First-principles data

## tetragonal Al₃MgLa (space group I4mm, no. 107)
DFT (r2SCAN) results
formation energy: -0.28 eV per atom

## (022̄1)-oriented rhombohedral Fe₃Ge₂ surface (space group R3̄m, no. 166)
DFT (r2SCAN) results
surface energy: 1.49 J/m²